* InClF2 in No. 74: G0W0 with spin-orbit coupling calculated electronic band gap 4.74 eV
* Si5O4Se6 in No. 84: HSE06 hybrid DFT calculated electronic band gap 3.86 eV
* Ba3AgCdS3F3 in No. 115: G0W0 with spin-orbit coupling calculated electronic band gap 3.02 eV
* NaB3As in No. 164: HSE06 hybrid DFT calculated electronic band gap 3.02 eV
* Ba2Si2Se in No. 15: HSE06 hybrid DFT calculated electronic band gap 1.50 eV
* Lu2Ti2O5Se2 in Cmmm: HSE06 hybrid DFT calculated electronic band gap 1.41 eV
* Al2Te2S in Cc: HSE06 hybrid DFT calculated electronic band gap 3.13 eV
* Cs2BeI4 in No. 62: HSE06 hybrid DFT calculated electronic band gap 5.04 eV
* Be2SbI in Pna21: DD-r2SCANH with spin-orbit coupling calculated electronic band gap 2.70 eV
* NaCl-type lutetium mononitride: r2SCAN meta-GGA calculated electronic band gap 0.20 eV; vs expt.: band gap = 1.55 eV (rock-salt)
* Li2CdGeO4 in No. 7: HSE06 hybrid DFT calculated electronic band gap 4.19 eV
* In2SiO5 in No. 2: HSE06 hybrid DFT calculated electronic band gap 4.11 eV
* Rb3K9SiTe3F10 in No. 155: HSE06 hybrid DFT calculated electronic band gap 3.35 eV
* Li3Mn2TaO6 in Fddd: r2SCAN+U calculated electronic band gap 3.20 eV
* NaMgH3 (sodium magnesium hydride) in No. 62: HSE06 hybrid DFT calculated electronic band gap 4.53 eV
* Zr5CTe3 in Pmm2: r2SCAN meta-GGA calculated electronic band gap 0.00 eV
* NaCaHO in No. 6: HSE06 hybrid DFT calculated electronic band gap 4.89 eV
* ordered In1.5Ga0.5Se0.5S2.5 in No. 156: r2SCAN meta-GGA calculated electronic band gap 0.83 eV
* Ba2PdGeSi2 in No. 25: optB88-vdW calculated electronic band gap 0.00 eV
* Co2AlSb in No. 123: r2SCAN meta-GGA calculated electronic band gap 0.00 eV
* CaIn2Se4 in No. 166: HSE06+D3 calculated electronic band gap 0.92 eV
* Be2GaGeSiN5 in No. 4: DD-RSH-CAM with spin-orbit coupling calculated electronic band gap 6.08 eV
* Zr3SnC in No. 221: r2SCAN meta-GGA calculated electronic band gap 0.00 eV
* KNdTe2 in No. 166: HSE06 hybrid DFT (remark: 4f levels left out) calculated electronic band gap 1.93 eV
* Ba2ThSn2P4 in No. 164: HSE06 hybrid DFT calculated electronic band gap 0.27 eV
* LaPa3N4 in P4/nmm, no spin: r2SCAN meta-GGA calculated electronic band gap 0.00 eV
* CsScS2 in No. 152: HSE06 hybrid DFT calculated electronic band gap 3.65 eV
* ZrSn2O6 in No. 58: HSE06 hybrid DFT calculated electronic band gap 3.68 eV
* LiCu2TaTe4 in No. 111: HSE06 hybrid DFT calculated electronic band gap 1.65 eV
* MnPd5Hg2 in No. 12: r2SCAN meta-GGA calculated electronic band gap 0.00 eV
* Al2CS in No. 6: HSE06 hybrid DFT calculated electronic band gap 2.40 eV
* WFeAl2Si2 in No. 22: HSE06 hybrid DFT calculated electronic band gap 1.40 eV